DFT results

When tetragonal BeCd₃Te₄ (I4̄2m) is calculated with evGW@r²SCAN, the calculated E_gap is 2.3 eV.

When monoclinic PtSBr₂ (P2₁/m) (+2% (100) biaxial strain) is calculated with HISS, the calculated E_gap is 2.5 eV.

We ran HSE12 on monoclinic HgBr₃ (C2) (remark: doubtful: it relaxed to a cell whose proportions differ from the given one's by over 8%) and found that its calculated E_gap is 3.6 eV.

We ran DFT-LDA on rhombohedral ordered Cd₀.₈Zn₀.₂Te (R3m) and found that its calculated E_gap is 0.4 eV. Experimentally, Cd0.8Zn0.2Te (alloy, F-43m) has an optical gap of 1.57 eV (300 K, transmission cut-on energy, optical transmission).

When SrCaPt2Ge6 (Amm2) (on the lattice of BaSrPt2Ge6) is calculated with HSE, the calculated E_gap is 0.0 eV.

When rhombohedral magnesium metasilicate (MgSiO₃) (R32) (pressure: 6 GPa) is calculated with LMBJ, the calculated E_gap is 7.4 eV. When MgSiO3 (enstatite, Pbca) at ambient pressure is measured, the band gap is 8.8 eV (300 K, normal-incidence specular reflectance).

When monoclinic ScSb₃Se₃Te₃ (Pm) is calculated with PBE0, the calculated E_gap is 1.3 eV.

When rhombohedral ordered Ta₀.₆Nb₀.₄ (R3̄m) (fixed Ta₃Mo₂ cell) is calculated with SCAN, the calculated E_gap is 0.0 eV.

When orthorhombic calcium dioxide (CaO₂) (Immm) is calculated with SCAN, the calculated E_gap is 2.4 eV.

When Co2FeAl (Fm-3m) (+0.75% uniaxial strain along [111]) is calculated with HSE, the calculated E_gap is 0.0 eV.

We ran HSE on tetragonal ordered Cd₀.₅Zn₀.₅SiAs₂ (I4̄) (+2% (100) biaxial strain) and found that its calculated E_gap is 1.5 eV.

When tetragonal CrNi₂Ag (P4/mmm) is calculated with GGA-PBEsol, the calculated E_gap is 0.0 eV.

When Ti3Co2Ir3 (P-62m) (-3.6% uniaxial strain along [0001], other dimensions held) is calculated with HISS, the calculated E_gap is 0.0 eV.

When trigonal In₃Ga₃As₂Sb₄ (P3m1) (fixed In₃Al₃As₂Sb₄ cell) is calculated with r²SCAN, the calculated E_gap is 0.0 eV.

When tungstenite (tungsten(IV) sulfide) (P6₃/mmc) (-4.5% strain along the [11̄00] axis, no transverse cell relaxation) is calculated with B3LYP, the calculated E_gap is 2.1 eV. In experiments on unstrained WS2 (layer-type, P63/mmc), the band gap is 1.35 eV.

When Hf4Si3Ge (Pm) is calculated with GGA-PBEsol, the calculated E_gap is 0.0 eV.